Formula & System & Method & Remark & Transition-state Bader charge q of the reacting zinc atom [e] & Transition-state Bader charge q of the reacting oxygen atom [e] & Transition-state Bader charge q of the reacting carbon atom [e] & Transition-state Bader charge q of the reacting iodine atom [e] \\
\hline
bare wurtzite ZnO(10-10) & etch step CF3I(g) → CF3 (on 1 O) + I (on 2 Zn) (CF3I breaking its C-I bond), 1.34 nm² cell & r2SCAN+rVV10 & charges from the smooth valence density & 1.22 & -1.09 & 2.07 & -0.21 \\